Computed values

ωB97X-D3(BJ) run on gaseous Mo(MeCp)(CO)2(NO)⁻, doublet, anion of: dicarbonyl(methylcyclopentadienyl)(nitrosyl)molybdenum finished: Hirshfeld spin population per carbonyl ligand = 0.04, Hirshfeld spin population on the nitrosyl ligand = 0.93
ωB97X-D3(BJ) run on gaseous RuI(CO)2, name: dicarbonyliodoruthenium finished: Hirshfeld spin population per carbonyl ligand = 0.00
ωB97X-D3(BJ) run on gaseous Ru(C2Me2)(CO)3⁺, doublet, cation of: (2-butyne)tricarbonylruthenium finished: Hirshfeld spin population per carbonyl ligand = 0.00
ωB97X-D3(BJ) run on gaseous WCp(CO)2(NO)⁺, doublet, cation of: dicarbonyl(cyclopentadienyl)(nitrosyl)tungsten finished: Hirshfeld spin population per carbonyl ligand = 0.17, Hirshfeld spin population on the nitrosyl ligand = -0.18
ωB97X-D3(BJ) run on gaseous MnCl(CO)4⁻, doublet, anion of: tetracarbonylchloromanganese finished: Hirshfeld spin population per carbonyl ligand = 0.05